DFT results

Q: What does DFT (PBEsol) give for La3Pt3P2 (space group Cmcm)?
A: The minimum optical phonon frequency ω_min at the Γ point (imaginary modes negative) is 35.71 1/cm.